First-principles data

r²SCAN predicts that a 2D sheet of WMo3SSe7 (in-plane strain: +2%, biaxial) (remark: doubtful) has an ionization potential of 5.7 eV.

HSE predicts that the yttrium aluminum indium nitride YAl2InN4 (P2/m) has a computed band gap of 2.6 eV.

GGA-PBEsol gives YPtAl (P-62m) a formation energy of -1.1 eV per atom.

GGA-PBE gives TiSiC2 (P3m1) (lattice parameters set to ZrSiC2 values) a computed smallest direct gap of 1.353 eV.

GGA-PBEsol predicts that the titanium niobium vanadium selenide Ti2NbVSe8 (Pmmm) has a density of 5.581 g/cm³, a mean distance to the nearest neighbour of 2.467 Å, a lattice constant a of 3.408 Å, a lattice constant b of 8.688 Å, a lattice constant c of 8.756 Å and a mean distance from the Se site to its 3 nearest neighbours of 2.504 Å.

HSE gives zinc-blende GaP (F-43m) a computed band gap of 2.3 eV. As measured, GaP (F-43m) has a band gap of 2.26 eV (cubic, 300 K).

PET-MAD-S 1.6 (machine-learned potential) predicts that CaAg4PSb (R3m) has an elastic constant C44 of 13.36 GPa.

PBE+D3 gives ZnSiS3 (R3c) a hole mass (harmonic mean over directions) of 0.648 m_e.

DFT-LDA gives SnSiO4 (Cmmm) a computed smallest direct gap of 2.413 eV.

MACE-MPA-0 (machine-learned potential) gives Hg2O (Pn-3m) (on the lattice of Ag2O) a lowest optical phonon at the zone centre (negative if imaginary) of -72.58 cm⁻¹.

r²SCAN predicts that the gallium aluminum phosphide GaAlP2 (R3m) (remark: doubtful: it includes the strain energy of another functional's geometry) has a formation energy of -0.6 eV per atom.

SevenNet-l3i5 (machine-learned potential) predicts that Zr3SiO8 (P2/m) has a volume of 12 Å³ per atom.

BLYP gives the scandium indium gallium nitride ScIn3Ga2N6 (Cm) (lattice parameters set to ScIn3Al2N6 values) a computed smallest direct gap of 1.018 eV.

GGA-PBEsol gives Ca2BiTaO6 (P21/c) (at 8 GPa) a volume of 13 Å³ per atom.

PET-OMAD-S (machine-learned potential) predicts that MoReS2Te2 (Imm2) has a volume of 21 Å³ per atom.

AM05 gives cubic perovskite BaZrO3 (biaxially strained by -3% in the (001) plane) an energy relative to the unstrained cell of 32.57 meV/atom and a mean in-plane stress, positive in tension of -12.87 GPa.

GGA-PBEsol gives NbP (P63/mmc) (started as NiAs type) (remark: doubtful) a mean Fermi velocity of 3.238 10⁵ m/s.

GGA-PBE predicts that the hafnium zirconium oxide HfZrO4 (P-4m2) (biaxially strained by +1.6% in the (001) plane) has a volume of 12 Å³ per atom.

GGA-PBE predicts that Ga2AsSb (R3m) (lattice parameters set to In2AsSb values) has a mean distance to the nearest neighbour of 2.710 Å and a mean distance from the Ga site to its 4 nearest neighbours of 2.779 Å.

RPBE+D3 gives Al4SeS3 (P-6m2) a formation energy of -0.9 eV per atom.

PBE0@PBE gives LiBS2 (R3m) a computed band gap of 2.7 eV.

PET-OMAD-S (machine-learned potential) gives SrAu2 (P6/mmm) a shear modulus (Hill average) of 19.30 GPa, a Young's modulus (Hill average) of 52.07 GPa, an elastic constant C11 of 117.6 GPa, an elastic constant C12 of 86.33 GPa, an elastic constant C13 of 35.95 GPa and an elastic constant C33 of 50.53 GPa.

GGA-PBEsol predicts that the Ni-Au-In compound NiAuIn2 (P2/m) has a computed band gap of 0.0 eV.

GGA-PBE gives ZrGe3O8 (Cmmm) a computed band gap of 1.6 eV.

GGA-PBEsol gives In4GaAs2Sb3 (Cm) a mean distance from the Ga site to its 4 nearest neighbours of 2.616 Å.

PET-OMAD-S (machine-learned potential) gives Lu (P6_3/mmc) (biaxially strained by +2% in the (0001) plane) an energy relative to the unstrained cell of 7.115 meV/atom and a mean in-plane stress, positive in tension of 2.043 GPa.

PET-MAD-S 1.6 (machine-learned potential) predicts that the titanium niobium nitride TiNbN2 (P4/mmm) (uniaxially strained by -1% along [110]) has an energy relative to the unstrained cell of 1.724 meV/atom and a uniaxial stress, positive in tension of -5.479 GPa.

EAM (force field) predicts that the Co-Pd compound CoPd3 (P4/mmm) (P = 8 GPa) has a volume of 13 Å³ per atom.

PBE0 predicts that alpha-CsCl (Pm-3m) (biaxially strained by +1.5% in the (001) plane, cell otherwise fixed) has a computed band gap of 6.9 eV. Experimentally, unstrained CsCl (Pm-3m) has a band gap of 8.1 eV.

revPBE gives the mercury tin nitride HgSnN2 (R3m) (uniaxially strained by +2.4% along [11-20]) a density of states within about 0.2 eV of the Fermi level of 0.237 states/eV per atom, a mean Fermi velocity of 1.826 10⁵ m/s, an energy relative to the unstrained cell of 1.644 meV/atom and a uniaxial stress, positive in tension of 1.370 GPa.

rev-vdW-DF2 predicts that SnZn2SeTe2 (P3m1) has a density of 6.562 g/cm³, a mean distance to the nearest neighbour of 2.842 Å, a lattice constant a of 4.111 Å, a lattice constant c of 10.09 Å and a mean distance from the Zn site to its first shell of neighbours of 2.828 Å.

RPBE gives the Ag-In compound AgIn (Cmmm) a computed band gap of 0.0 eV.